Computed values

- gas-phase reaction SiH2Br2 → SiH2Br + Br: ωB97M-V//PBE0-D3(BJ) reaction enthalpy for bond cleavage at 298 K 380.7 kJ/mol, ΔG_rxn at 298 K and 1 bar 339 kJ/mol, ΔG_rxn at 500 K and 1 bar 311 kJ/mol, ΔG_rxn at 700 K and 1 bar 282 kJ/mol
- gas-phase reaction GeMe3(OSiMe3) → GeMe3 + OSiMe3: CCSD(T)//PBE0-D3(BJ) (remark: not checked against measurements) reaction enthalpy for bond cleavage at 298 K 476.3 kJ/mol
- gas-phase reaction GeMe3(acac) → GeMe3 + acac, acac: acetylacetonato: r2SCAN-D4//PBE0-D3(BJ) (remark: not checked against measurements) reaction enthalpy for bond cleavage at 298 K 308.8 kJ/mol
- gas-phase reaction InF(OH)2 → In(OH)2 + F: ωB97M(2)//PBE0-D3(BJ) (remark: not checked against measurements) reaction enthalpy for bond cleavage at 298 K 447.5 kJ/mol
- gas-phase reaction TaCl2(OiPr)3 → TaCl(OiPr)3 + Cl: r2SCAN-D4//PBE0-D3(BJ) reaction enthalpy for bond cleavage at 298 K 443.0 kJ/mol
- gas-phase reaction Mo(OtBu)6 → Mo(OtBu)5 + OtBu: ωB97M(2)//PBE0-D3(BJ) (remark: not checked against measurements) reaction enthalpy for bond cleavage at 298 K 211.1 kJ/mol
- the gas-phase reaction GeCl4(thf) → GeCl4 + THF, thf: tetrahydrofuran: CCSD(T)//PBE0-D3(BJ) (remark: not checked against measurements; a ligand is only loosely held) reaction enthalpy for bond cleavage at 298 K 17.7 kJ/mol
- gas-phase reaction LaCl2(NCO) → LaCl2 + NCO: ωB97M(2)//PBE0-D3(BJ) (remark: not checked against measurements) reaction enthalpy for bond cleavage at 298 K 510.5 kJ/mol
- gas-phase reaction ZnMe(NEt2) → ZnMe + NEt2: ωB97M-V//PBE0-D3(BJ) (remark: not checked against measurements) reaction enthalpy for bond cleavage at 298 K 296.9 kJ/mol, ΔG_rxn at 298 K and 1 bar 247 kJ/mol, ΔG_rxn at 500 K and 1 bar 212 kJ/mol, ΔG_rxn at 700 K and 1 bar 177 kJ/mol
- the gas-phase reaction SnCl2(NMe3) → SnCl2 + NMe3: ωB97M(2)//PBE0-D3(BJ) (remark: not checked against measurements) reaction enthalpy for bond cleavage at 298 K 114.3 kJ/mol
- gas-phase reaction CrI3 → CrI2 + I: CCSD(T)//PBE0-D3(BJ) (remark: a large T1 diagnostic; the program warned about an electronic state) reaction enthalpy for bond cleavage at 298 K 125.9 kJ/mol
- gas-phase reaction GaMe2(CH2tBu) → GaMe2 + CH2tBu: PBE0-D3(BJ) (remark: not checked against measurements) reaction enthalpy for bond cleavage at 298 K 292.3 kJ/mol, entropy change of the reaction at 298 K and 1 bar 186 J/(mol K)
- gas-phase reaction Ru(EtCp)Et(CO)2 → Ru(EtCp)(CO)2 + Et: ωB97M-V//PBE0-D3(BJ) (remark: not checked against measurements) reaction enthalpy for bond cleavage at 298 K 217.7 kJ/mol, ΔG_rxn at 298 K and 1 bar 157 kJ/mol, ΔG_rxn at 500 K and 1 bar 115 kJ/mol, ΔG_rxn at 700 K and 1 bar 73 kJ/mol
- gas-phase reaction ReO3H → ReO3 + H: r2SCAN-D4//PBE0-D3(BJ) (remark: not checked against measurements) reaction enthalpy for bond cleavage at 298 K 336.8 kJ/mol
- gas-phase reaction SiF4(NMe3) → SiF4 + NMe3: ωB97M(2)//PBE0-D3(BJ) (remark: not checked against measurements) reaction enthalpy for bond cleavage at 298 K 51.2 kJ/mol
- the gas-phase reaction SnF2(OH)2 → SnF2(OH) + OH: CCSD(T)//PBE0-D3(BJ) (remark: not checked against measurements) reaction enthalpy for bond cleavage at 298 K 370.5 kJ/mol
- gas-phase reaction AlH2Me → AlHMe + H: ωB97M-V//PBE0-D3(BJ) (remark: not checked against measurements) reaction enthalpy for bond cleavage at 298 K 361.4 kJ/mol, ΔG_rxn at 298 K and 1 bar 325 kJ/mol, ΔG_rxn at 500 K and 1 bar 299 kJ/mol, ΔG_rxn at 700 K and 1 bar 272 kJ/mol
- gas-phase reaction CoCp(chd) → CoCp + chd, chd: 1,3-cyclohexadiene: ωB97M-V//PBE0-D3(BJ) (remark: not checked against measurements; unsure, as CCSD(T) disagrees) reaction enthalpy for bond cleavage at 298 K 217.3 kJ/mol, ΔG_rxn at 298 K and 1 bar 160 kJ/mol, ΔG_rxn at 500 K and 1 bar 120 kJ/mol, ΔG_rxn at 700 K and 1 bar 80 kJ/mol
- gas-phase reaction VEtCl3 → VCl3 + Et: CCSD(T)//PBE0-D3(BJ) (remark: the program warned about an electronic state) reaction enthalpy for bond cleavage at 298 K 197.0 kJ/mol
- gas-phase reaction GeMe3Et → GeMe3 + Et: ωB97M(2)//PBE0-D3(BJ) reaction enthalpy for bond cleavage at 298 K 328.2 kJ/mol
- the gas-phase reaction SiCpF3 → SiCpF2 + F: ωB97M-V//PBE0-D3(BJ) reaction enthalpy for bond cleavage at 298 K 678.4 kJ/mol, ΔG_rxn at 298 K and 1 bar 634 kJ/mol, ΔG_rxn at 500 K and 1 bar 604 kJ/mol, ΔG_rxn at 700 K and 1 bar 573 kJ/mol
- gas-phase reaction TaCl2(NMe2)3 → TaCl(NMe2)3 + Cl: PBE0-D3(BJ) reaction enthalpy for bond cleavage at 298 K 400.0 kJ/mol, entropy change of the reaction at 298 K and 1 bar 148 J/(mol K)
- gas-phase reaction PCl2(SH) → PCl2 + SH: PBE0-D3(BJ) (remark: not checked against measurements) reaction enthalpy for bond cleavage at 298 K 257.1 kJ/mol, entropy change of the reaction at 298 K and 1 bar 144 J/(mol K)
- gas-phase reaction AlH2I → AlHI + H: ωB97M(2)//PBE0-D3(BJ) (remark: not checked against measurements) reaction enthalpy for bond cleavage at 298 K 346.5 kJ/mol
- gas-phase reaction SiH2(PH3) → SiH2 + PH3: PBE0-D3(BJ) (remark: not checked against measurements) reaction enthalpy for bond cleavage at 298 K 124.9 kJ/mol, entropy change of the reaction at 298 K and 1 bar 135 J/(mol K)
- gas-phase reaction IrBr → Ir + Br: CCSD(T)//PBE0-D3(BJ) (remark: not checked against measurements; spin-orbit coupling is treated only roughly) reaction enthalpy for bond cleavage at 298 K 275.5 kJ/mol
- gas-phase reaction Co(nacnac)2 → Co(nacnac) + nacnac, nacnac: N,N'-dimethyl-2,4-pentanediiminato: ωB97M-V//PBE0-D3(BJ) (remark: not checked against measurements) reaction enthalpy for bond cleavage at 298 K 426.0 kJ/mol, ΔG_rxn at 298 K and 1 bar 360 kJ/mol, ΔG_rxn at 500 K and 1 bar 313 kJ/mol, ΔG_rxn at 700 K and 1 bar 267 kJ/mol
- gas-phase reaction RhCp(CO)(PH3) → RhCp(PH3) + CO: PBE0-D3(BJ) (remark: not checked against measurements; a species has a lower, rearranged form) reaction enthalpy for bond cleavage at 298 K 245.2 kJ/mol, entropy change of the reaction at 298 K and 1 bar 168 J/(mol K)
- gas-phase reaction HfCl4(C2H4) → HfCl4 + C2H4: CCSD(T)//PBE0-D3(BJ) (remark: not checked against measurements) reaction enthalpy for bond cleavage at 298 K 14.9 kJ/mol
- gas-phase reaction TaCl4(OEt) → TaCl4 + OEt: r2SCAN-D4//PBE0-D3(BJ) (remark: not checked against measurements) reaction enthalpy for bond cleavage at 298 K 381.6 kJ/mol
- the gas-phase reaction SiMe3(NHiPr) → SiMe3 + NHiPr: PBE0-D3(BJ) (remark: not checked against measurements) reaction enthalpy for bond cleavage at 298 K 407.5 kJ/mol, entropy change of the reaction at 298 K and 1 bar 185 J/(mol K)
- gas-phase reaction SiCl3I → SiCl2I + Cl: ωB97M(2)//PBE0-D3(BJ) reaction enthalpy for bond cleavage at 298 K 445.0 kJ/mol